Task: estimate the r2SCAN result for Ti3CuB4 (Pmmm).
Answer: calculated band gap 0.00 eV